According to PBEsol, ZnZrO₃ (#148) has a K0 of 166 GPa.
At the r2SCAN level, WRuIr2 (P4/mmm) shows a phonon-limited basal-plane resistivity at room temperature of 11.13 uOhm cm, a phonon contribution to the c-axis resistivity at room temperature of 9.677 uOhm cm, an electron-phonon coupling strength λ of 0.321 and an electron mean free path at room temperature of 12.70 nm.
At the r2SCAN level, MoNb2N3 (P63/mmc) shows a room-temperature resistivity of 50 uOhm cm.
At the LDA level, RuAgCu2 (Pmm2) shows a D(E) averaged from about 0.2 eV below to about 0.2 eV above EF of 0.547 states/eV per atom, an avg. Fermi velocity vF of 4.250 10⁵ m/s, a Drude plasma energy ħω_p averaged over directions of 5.169 eV and a ⟨ρλ⟩ (orientational average) of 10.32 10⁻¹⁶ Ω m².
At the r2SCAN level, Cd₂SiGeP₄ (#82) shows a CBM effective mass of 0.26 m_e.
At the r2SCAN level, Sc₂BiAsO₆ (#160) shows a volume of 15 A^3/atom.
At the PBEsol level, L21 Co₂FeAl (-3% (001) biaxial strain) shows a softest optical mode frequency at q = 0 (negative if unstable) of 240.8 cm^-1.
At the vdW-DF-cx level, Sr₂NbO₄ (#139) shows a softest optical mode frequency at q = 0 (negative if unstable) of 102.6 cm^-1.
At the EV93 level, KRbPdH₂ (#63) shows a mean high-frequency relative permittivity of 4.624 and a n_avg (long-wavelength limit, mean over directions) of 2.150.
According to r2SCAN, V₅MoNi₂ (#115) has a K0 of 222 GPa.
According to MACE-MPA-0+D3(BJ) (machine-learned potential), Ca₂MgTeO₆ (#12) has a K0 of 139 GPa.
According to MACE-MPA-0 (machine-learned potential), KAlO₂ (#33) (at the lattice parameters of AgAlO₂) (remark: without LO-TO splitting) has a top zone-centre optical mode of 1053 cm^-1.
At the PET-OMat-S (machine-learned potential) level, Ca₄Au₂SbP (#10) shows a Voigt–Reuss–Hill shear modulus of 26.06 GPa, a VRH Young's modulus of 66.16 GPa, a Hill-averaged Poisson ratio of 0.270, a polycrystalline P-wave velocity of 3.742 km/s, an aggregate shear-wave velocity VS of 2.102 km/s and a ΘD (elastic) of 238.5 K.
At the PBEsol level, RbNaCdF₆ (#149) (sheared by +3% between the [112̄0] and [0001] axes) shows a softest optical mode frequency at q = 0 (negative if unstable) of 42.69 cm^-1.
According to mBEEF, Sc3Al (Pm-3m) has a ΔHf of -0.2 eV atom⁻¹.
At the HSE06 level, Zr3CuAu5Al3 (Imm2) shows a ΔHf of -0.5 eV atom⁻¹.